Calculated properties

crystal  symmetry  system  method  result
PdSiB₂O₆  I4̄2d  -  r2SCAN+rVV10  modulus of elasticity in shear 77 GPa; modulus of elasticity in tension 195 GPa
K₃CuS₂  R3̄c  -  r2SCAN+rVV10  magnetic moment 0.00 μB/atom
Ba₂Ag₂O₅  Pbam  (130) surface  DFT-r2SCAN  work function 4.32 eV
Ba₂ZnAs₂S₆  P2₁  -  r2SCAN, over all directions  me* 0.56 m0
CsMgI3  P63/mmc  -  r2SCAN+rVV10  bulk elastic modulus 15 GPa
Zn₂InSbN₄  Pmn2₁  -  r2SCAN+rVV10  magnetic moment 0.00 μB/atom
Hf10Ge4Si8SbTe  Pmm2  -  DFT-r2SCAN  decomposition energy (negative if stable) 27 meV atom⁻¹; DOS(EF) 0.26 per eV per atom
NbIr₃Ga₂  C2/m  -  DFT-PBEsol  V/N 14.8 A^3/atom
CuInGeSe₄  I4̄  -  r2SCAN+rVV10  density ρ 5.35 g/cm3; decomposition energy (negative if stable) -4 meV atom⁻¹; cohesion energy 3.54 eV atom⁻¹
AlTa₂N₃  P6₃/mmc  -  DFT-HSE06  calculated E_gap 0.00 eV
PdGeS  Pca2₁  -  DFT-r2SCAN  modulus of elasticity in shear 63 GPa; modulus of elasticity in tension 161 GPa
CsLi₃Ni₁₀Te₂O₁₈  C2/m  -  r2SCAN+U  bulk elastic modulus 87 GPa
Ga₂Al₄O₉  P3c1  -  DFT-r2SCAN  calculated E_gap 5.42 eV
BaSrAlTaO6  P4/nmm  (001) surface  DFT-r2SCAN  surface energy per unit area 1.25 J/m^2
Y₂Sc₂HfN₅  R3̄m  -  DFT-r2SCAN  magnetic moment 0.00 μB/atom
ScHf2CN2  P4/nmm  (001) surface, slab: large  RPBE  RPBE ΔE_ads(*H) 0.12 eV